Computed values

bare Si(100), with buckled dimers (p(2×2)) versus methylated amorphous SiO2 (a model of SiOCH), with 2.8 Si-CH3 and 1.4 OH per nm², initial uptake of SiH4 with no inhibitor, precursor at 10 Pa
functional: transition-state theory on rev-vdW-DF2//r²SCAN+rVV10 (no better than guessing on published processes)
remark: this method missed its lab check on sticking probabilities; first steps on ideal surfaces, not a film's selectivity; one patch of a glass that a learned potential made; the slab may have a lower form; this approach missed its lab check on selectivity
common logarithm of the uptake rate on bare Si normalized to that on SiOCH at 400 °C: 9.9
common logarithm of the uptake rate on bare Si normalized to that on SiOCH at 500 °C: 8.3